First-principles data

Compound, Space group, Case, Method, Remark, Result
Sc4CNO2 (100) surface, "I4/mmm, tetragonal", 11.2 Å thick film, HSE06, -, "near-Fermi-level density of states (DOS, window half-width ≈ 0.2 eV) 0.136 states/eV per atom"
CaLaPt4Sn2, P-6m2, "In substituting for Sn, 1 in 8", HSE06, -, "near-Fermi-level density of states (DOS, window half-width ≈ 0.4 eV) 0.413 states/eV per atom"
HfSnS4, "C2/c, monoclinic", "freestanding sheet, 2-layer-thick film", WC, -, conduction band minimum below the vacuum level 5.82 eV
GdPt2Si2 (100) surface, "P4/nmm, tetragonal", 4.2 Å thick film, PBEsol, -, average nearest-neighbor distance 2.481 Å; separation of the film's two opposite outermost atomic planes 2.451 Å; shortest interatomic contact 2.354 Å
Co3Cu2Al8, Cmmm, "(110) surface, 6.5 Å film", r2SCAN+rVV10, -, γ_surf 1.73 J/m^2
Ca2Ir3ZnGa4, "P-4m2, tetragonal", "gallium-site mercury (site 2 of 3), 1 in every 16 substituted", vdW-DF, doubtful: it includes the strain energy of another functional's geometry, energy of substitution 0.93 eV
MoCoGa, "I4mm, tetragonal", "neutral cobalt vacancy, cell size N_atoms = 27", HISS, -, "near-Fermi-level density of states (DOS, window half-width ≈ 0.4 eV) 0.353 states/eV per atom; spin polarization near the Fermi level -29.96 %; maximum site-projected spin moment 1.741 Bohr magnetons"
MgO (magnesium monoxide), "Ibam, orthorhombic", "oxygen-site fluorine (site 1 of 3), 1 in every 24 substituted", LDA, doubtful: it includes the strain energy of another functional's geometry, energy of substitution 1.30 eV
Ag2In, -, "(101)-oriented slab, around 8 Å thick, {610} surface in the parent cubic setting", PBEsol, -, "near-Fermi-level density of states (DOS, window half-width ≈ 0.2 eV) 0.386 states/eV per atom"
IrRh2NiAl4 (10-10) surface, "R-3m, rhombohedral", 3.6 Å thick film, r2SCAN+rVV10, doubtful: it includes the strain energy of another functional's geometry, γ_surf 2.52 J/m^2
In2AlAs3, Imm2, -, r2SCAN, -, lattice parameter a 4.211 Å; lattice parameter b 12.63 Å; c 5.960 Å; density ρ 5.042 g/cm³; average nearest-neighbor distance 2.518 Å; shortest interatomic contact 2.452 Å
CsCaBr3, Cmcm, -, HSE12s, -, calculated direct band gap 5.636 eV
Hf2Zr3Se4Te6, "Cm, monoclinic", "freestanding sheet, 2-layer-thick film", r2SCAN+D3(BJ), -, "near-Fermi-level density of states (DOS, window half-width ≈ 0.2 eV) 0.143 states/eV per atom"
LaBiO3, "P2_1/c, monoclinic", -, MACE-MPA-0 (machine-learned potential), -, Hill shear modulus 24.40 GPa; Hill-averaged Young's modulus 61.55 GPa; Voigt-Reuss-Hill Poisson ratio ν_VRH 0.261; polycrystalline longitudinal sound velocity 3.237 km s⁻¹; S-wave velocity of the polycrystalline material 1.840 km s⁻¹; Debye temperature from elastic constants 231.4 K
AuAg4Sn, "Amm2, orthorhombic", -, r2SCAN, -, average volume per atom 18.5 Å^3/atom
Ti2SiAs3, "P-4m2, tetragonal", "neutral arsenic vacancy (8-fold site), cell size N_atoms = 48", optB88-vdW, -, "near-Fermi-level density of states (DOS, window half-width ≈ 0.4 eV) 0.372 states/eV per atom"
In3Ga2P2As3, "Cm, monoclinic", "neutral phosphorus-on-arsenic antisite defect (next to 3 Ga and 1 In), cell size N_atoms = 30", LDA, -, calculated gap between the highest occupied and lowest unoccupied levels 0.000 eV
Zn2OS (110) surface, "I-42d, tetragonal", 5.2 Å thick film, HSE12, -, calculated direct band gap 3.590 eV
Au3SnSb2, I4/mmm, "(100) surface, 8.0 Å film", HSE06, doubtful: it includes the strain energy of another functional's geometry, γ_surf 0.61 J/m^2
Ti2TaRu3 (100) surface, "Cmmm, orthorhombic", 8.7 Å thick film, r2SCAN, -, E_vac − EF 4.65 eV
WMo8Pt3, "P2/m, monoclinic", "neutral platinum vacancy (next to 10 Mo and 2 W), 24-atom simulation cell, with respect to the elemental phases", SG4, doubtful: it includes the strain energy of another functional's geometry, energy of formation 4.57 eV
Rh2B (001) surface, "Pnnm, orthorhombic", 9.4 Å thick film, HSE06, -, "near-Fermi-level density of states (DOS, window half-width ≈ 0.2 eV) 0.575 states/eV per atom"
AuCu3-type UPb3 (111) surface, "Pm-3m, cubic", 10.9 Å thick film, PBEsol+SOC, not the ground state; doubtful, "near-Fermi-level density of states (DOS, window half-width ≈ 0.2 eV) 1.640 states/eV per atom; maximum site-projected spin moment 2.030 Bohr magnetons; maximum on-site orbital magnetic moment (absolute value) 3.388 Bohr magnetons"
TaW3SSe7, "Pm, monoclinic", "neutral selenium vacancy (site 1 of 7), 24-atom simulation cell, with respect to the elemental phases", PET-OMAD-S (machine-learned potential), doubtful: it includes the strain energy of another functional's geometry, energy of formation 3.41 eV
CuAu2Te4, "C2/m, monoclinic", -, HSE06, -, "near-Fermi-level density of states (DOS, window half-width ≈ 0.4 eV) 0.427 states/eV per atom"
MnFe2Al, "Fm-3m, cubic", "manganese-site zinc, 1 in every 8 substituted", PET-OMat-S (machine-learned potential), not the ground state, energy of substitution 0.68 eV
Mg2RhAu, "P4/mmm, tetragonal", -, MS-B86bl, doubtful: it includes the strain energy of another functional's geometry, formation energy -0.58 eV atom⁻¹
LaScNi2Si2, "P-3m1, trigonal", -, r2SCAN+rVV10, -, average volume per atom 17.4 Å^3/atom
Ga3As2Sb, "P2_1, monoclinic", "gallium-site silicon (site 1 of 3), 1 in every 12 substituted", PBEsol+D3(BJ), -, calculated gap between the highest occupied and lowest unoccupied levels 0.000 eV
SrPtZn, P-6m2, "In substituting for Zn, 1 in 8", r2SCAN+rVV10, -, "near-Fermi-level density of states (DOS, window half-width ≈ 0.4 eV) 0.399 states/eV per atom"
AuAgIn, I4mm, "(110) surface, 11.2 Å film", OFR2, doubtful: it includes the strain energy of another functional's geometry, γ_surf 0.62 J/m^2
Sr4PtAg, P4/mmm, "Hg substituting for Ag, 1 in 4", LDA, -, "near-Fermi-level density of states (DOS, window half-width ≈ 0.4 eV) 0.581 states/eV per atom"